DFT results

With RPBE on rescaled r2SCAN geometries, we obtain for O at an interstitial site in CoSi2 [Fm-3m] (ground-state site, O source gas: O2) (remark: not checked against measurements) a solution energy without ZPE correction of -0.58 eV and an E_sol incl. r2SCAN ZPE of -0.55 eV.